Calculated properties

Sn3Ge2SiN8 in Pm / HSE06@PBE / theoretical band gap: 2.32 eV
Ni3Sb in P6_3/mmc / PBEsol+SOC / mean density of states in a window of roughly ±0.2 eV centred on EF: 0.773 states/eV per atom